orthorhombic Ca₂S₄Si (Ama2)
functional: r2SCAN meta-GGA
calculated band gap: 3.55 eV